DFT-HSE06 run on Cu3VSeS3 [R3m], (02-21) surface, ending in V over 2 S, from the bulk band edges finished: E_vac − E_VBM = 4.47 eV
r2SCAN+rVV10 with HSE06 band edges run on BaTe2F10 [C2/c, no. 15], missing fluorine atom (V_F), Wyckoff site 8f, x = 0.17, y = 0.1, z = 0.46 (remark: further charges may be stable) finished: emission linewidth at room temperature for hole capture by the -1 charge state = 0.68 eV
DFT-HSE06 run on strontium peroxide (SrO2) [Pnma, no. 62], (100) facet, top layer SrO2, then SrO2, from the bulk band edges finished: E_vac − E_VBM = 4.79 eV
r2SCAN+U run on sarcopside-type nickel orthophosphate, (101) facet, top layer 2 O, then P finished: surface formation energy = 0.78 J m-2
r2SCAN with HSE06 band edges run on GaInO3 [R-3, no. 148], magnesium-on-gallium substitution (Mg_Ga), Δμ at the growth limit of lowest defect ΔH_f (remark: further charges may be stable) finished: charge-state +1 formation energy (E_F at the VB maximum) = 2.53 eV, charge-state 0 formation energy (E_F at the VB maximum) = 2.23 eV, charge-state -1 formation energy (E_F at the VB maximum) = 3.20 eV
r2SCAN with HSE06 band edges run on scheelite-type yttrium orthovanadate, yttrium antisite on the vanadium site (Y_V) (remark: further charges may be stable) finished: zero-phonon energy for electron capture at a centre of charge -1 = 2.69 eV, Franck-Condon shift d_FC for capture of an electron by a center of charge -1 = 0.97 eV, mean phonon energy of the q → q − 1 electron-capture transition with q = -1 = 58 meV, lower bound on the HR factor for electron capture at charge -1 = 16.7, classical electron capture barrier ΔE_b (initial charge -1) = 0.76 eV, peak photon energy emitted if electron capture by the -1 charge state is radiative = 1.72 eV
DFT-r2SCAN run on CuAu-I-type PdMn, (101) facet, top layer PdMn, then PdMn finished: workfunction = 4.67 eV
r2SCAN+rVV10 run on GaZn2CuTe4 [I-42m, no. 121], Cu–Zn antisite pair, charge: 0 finished: site-exchange energy for two neighboring atoms = 0.20 eV
DFT-r2SCAN run on FeNb2B2 [P4/mbm, no. 127], (100) facet, top layer Fe, then B and, on the other side, top layer B, then Nb finished: average surface energy = 3.26 J m-2, average tensile surface stress (τ_11 + τ_22)/2 = 2.4 N/m
DFT-HSE06 run on CaBiVO5 [Pbca], (011) surface, ending in O over O, CaV, O, O and BiO2, from the bulk band edges finished: E_vac − E_VBM = 7.35 eV
DFT-r2SCAN run on indium titanate (In2TiO5) [Pnma, no. 62] finished: mean atomic volume = 11.9 A^3/atom
DFT-r2SCAN run on Ir0.746Au0.254 [Fm-3m], random alloy finished: mean atomic volume = 15.0 A^3/atom
r2SCAN with HSE06 band edges run on celestite (strontium sulfate), hydrogen interstitial (H_i) finished: transition level (+/−) above E_v = 4.23 eV, transition level (+/−) below E_c = 3.87 eV
DFT-r2SCAN run on InPd4Mg3 [I4/mmm, no. 139], (114) facet, top layer InPd4Mg3, then InPd4Mg3 finished: vertical relaxation of surface palladium (negative towards the centre of the slab) = -0.17 Å, vertical relaxation of surface magnesium (negative towards the centre of the slab) = 0.07 Å, vertical relaxation of surface indium (negative towards the centre of the slab) = 0.15 Å
DFT-r2SCAN run on Ca2BiO4 [Fd-3m], (111) surface, ending in half a plane of Ca over Bi, from the bulk band edges finished: E_vac − E_VBM = 3.47 eV
r2SCAN+rVV10 run on stannite Cu2HgSiTe4 [I-42m], (110) surface, ending in half a plane of Cu over Te finished: surface formation energy = 0.61 J m-2
DFT-r2SCAN run on CrMgCa2N4 [Pmn2_1, no. 31], (110) facet, top layer Mg, then CaN, from the bulk band edges finished: E_vac − E_VBM = 2.67 eV
r2SCAN+rVV10 run on Y4N2Te3 [P21/c], (001) surface, ending in Te over 2 Te, from the bulk band edges finished: E_vac − E_VBM = 5.37 eV
DFT-HSE06 run on Ta3LaO9 [C2/m, no. 12], interstitial tantalum (Ta_i) finished: transition level (5+/4+) above E_v = 3.21 eV, transition level (5+/4+) below E_c = 0.59 eV
r2SCAN with HSE06 band edges run on Cu2BaGeS4 [P3_121, no. 152], nitrogen-on-sulfur substitution (N_S), 6c lattice site at (0.09, 0.76, 0.5) in reduced coordinates finished: unpaired electron count at charge 0 = 1, unpaired electron count at charge -1 = 0.00
DFT-HSE06 run on wurtzite ZnTe [P63mc], Al on Zn's site finished: transition level (+/−) above E_v = 2.12 eV, transition level (+/−) below E_c = 0.23 eV
DFT-HSE06 run on wurtzite gallium(III) nitride, vacancy-zinc pair (V_Ga–Zn_Ga) (remark: Zn_Ga–v_Ga can rearrange into a lower defect) finished: double acceptor level (−/2−) above E_v = 1.67 eV, double acceptor level (−/2−) below E_c = 1.53 eV, triple acceptor level (2−/3−) above E_v = 2.20 eV, triple acceptor level (2−/3−) below E_c = 1.00 eV
DFT-r2SCAN run on Nb0.062Hf0.938O2 [P2_1/c, no. 14], configurationally random alloy finished: enthalpy of mixing = 5.7 meV atom⁻¹, interaction parameter Ω = 0.291 eV per shared site, net magnetic spin moment μ_spin = 0.02 μ_B/atom, volumetric mass density = 9.86 g cm⁻³, relative volume deviation from Vegard's law = 0.2 %
r2SCAN+rVV10 with HSE06 band edges run on ordered Mg0.5Cd0.5Se [P3m1, no. 156], cadmium antisite on the selenium site (Cd_Se), Wyckoff site 1a, x = 0, y = 0, z = 0.63 finished: emission linewidth at room temperature for hole capture by the +1 charge state = 0.39 eV
DFT-r2SCAN run on Zr2WO4(PO4)2 [Pbcn], (100) surface, ending in O over O, O and P finished: energy of occupied surface states above the valence band maximum = 1.05 eV, mean of the two principal surface stresses (tension positive) = 1.3 N/m
DFT-r2SCAN run on zinc blende indium(III) phosphide [F-43m, no. 216], carbon-carbon pair (C_P–C_P) (remark: the host may rearrange around C_P–C_P(0)) finished: metastable donor level (+/0) above E_v = 0.43 eV
DFT-HSE06 run on cubic yttrium(III) oxide [Ia-3, no. 206], germanium-germanium pair (Ge_Y–Ge_Y) (remark: some electrons of Ge_Y–Ge_Y(-4) may be the host's own; the host may rearrange around Ge_Y–Ge_Y(-4)) finished: μ_spin(q = -4) = 0 μB
DFT-r2SCAN run on EuNi2P4 [Fddd], (010) surface, ending in 2 P over EuNi2 finished: mean of the two principal surface stresses (tension positive) = 0.5 N/m
r2SCAN with HSE06 band edges run on X2 phase yttrium monosilicate, zirconium-on-yttrium substitution (Zr_Y), Wyckoff site 8f, x = 0.14, y = 0.12, z = 0.84, optimal growth conditions for forming this defect finished: formation energy with the Fermi level at midgap = -0.75 eV
r2SCAN+U+rVV10 run on Mn2NiO8 [P-3, no. 147] finished: calculated monolayer band gap = 1.51 eV, calculated minimum spin-conserving direct band gap of the monolayer = 1.61 eV
r2SCAN with HSE06 band edges run on BN [F-43m], interstitial N finished: zero-phonon energy for electron capture at a centre of charge 0 = 1.98 eV, Franck-Condon shift d_FC for capture of an electron by a center of charge 0 = 0.65 eV, mean phonon energy of the q → q − 1 electron-capture transition with q = 0 = 151 meV, lower bound on the HR factor for electron capture at charge 0 = 4.3, classical electron capture barrier ΔE_b (initial charge 0) = 0.69 eV, peak photon energy emitted if electron capture by the 0 charge state is radiative = 1.33 eV
r2SCAN with HSE06 band edges run on Ruddlesden-Popper Sr2SnO4 [I4/mmm], Sr vacancy finished: zero-phonon energy for electron capture at a centre of charge -1 = 3.04 eV, Franck-Condon shift d_FC for capture of an electron by a center of charge -1 = 1.42 eV, mean phonon energy of the q → q − 1 electron-capture transition with q = -1 = 42 meV, classical electron capture barrier ΔE_b (initial charge -1) = 0.46 eV, peak photon energy emitted if electron capture by the -1 charge state is radiative = 1.62 eV, luminescence band width at room temperature for capture of an electron by the defect with charge -1 = 0.70 eV